DFT results

H interstitial near the SiO2–Si(110) interface, 0.0 Å into the Si from interface 2, bonded to 1 O at charge +1, bonded to 1 Si at charge -1 by HSE06 (remark: one site in one model; a metastable level; this method missed its lab check; includes rebonding) => vertical level above valence band of Si (charge -1 to 0) 0.20 eV, relaxation energy after the vertical transition (charge -1 to 0) 0.36 eV, mass-weighted displacement ΔQ between the charge states (0/-1) 3.5 amu^½ Å
H interstitial near the Si4O5N2–Si(001) interface, 0.1 Å into the Si from interface 1, bonded to 1 N at charge +1, bonded to 1 Si at charge -1 by HSE06 (remark: one site in one model; a metastable level; this method missed its lab check; includes rebonding) => vertical level above valence band of Si (charge -1 to 0) 0.32 eV, relaxation energy after the vertical transition (charge -1 to 0) 0.48 eV, mass-weighted displacement ΔQ between the charge states (0/-1) 4.8 amu^½ Å
an N vacancy near the interface of Si3N4 on Si(001), 4.3 Å into the amorphous Si3N4 from interface 2, at a site bonded to 3 Si by HSE06 (remark: one site in one model; one charge is only metastable; this method missed its lab check) => vertical level above valence band of Si (charge -1 to 0) 0.60 eV, relaxation energy after the vertical transition (charge -1 to 0) 0.83 eV, mass-weighted displacement ΔQ between the charge states (0/-1) 1.8 amu^½ Å
a Si dangling bond (backed by two Si and one O) near the interface of HfSiO4 on Si(001), 0.7 Å into the Si from interface 1, the upper (001) face of Si against HfSiO4 by HSE06 (remark: one site in one model; this method failed its lab check; includes rebonding) => vertical level above valence band of Si (charge 0 to -1) 1.51 eV, relaxation energy after the vertical transition (charge 0 to -1) 0.45 eV, vertical level above valence band of Si (charge -1 to 0) 0.50 eV, relaxation energy after the vertical transition (charge -1 to 0) 0.56 eV, mass-weighted displacement ΔQ between the charge states (0/-1) 3.9 amu^½ Å
O vacancy near an interface of the ZrO2/SiO2/Si(001) stack, 2.2 Å into the amorphous SiO2 from interface 1, the upper (001) face of Si against SiO2, at a site bonded to 2 Si by HSE06 (remark: one site in one model; one charge is only metastable; not converged with the cell's size; this method missed its lab check; includes rebonding) => vertical level above valence band of Si (charge +1 to 0) 1.45 eV, relaxation energy after the vertical transition (charge +1 to 0) 2.40 eV, mass-weighted displacement ΔQ between the charge states (+1/0) 16.9 amu^½ Å